Calculated properties

With PBEsol, we obtain for RhScLiSb (space group No. 216) a C44 of 86.03 GPa, a Voigt-Reuss-Hill Poisson ratio ν_VRH of 0.279, a speed of sound (longitudinal, polycrystalline) of 5.324 km/s, a shear sound speed (polycrystalline) of 2.949 km/s and a Θ_D (elastic) of 387.5 K.